Computed values

With DFT (PBEsol), we obtain for Zn_In (site 2 of 2) in Ga1 In5 N6 (P31m) (1 in 15) an energy of substitution of 1.43 eV.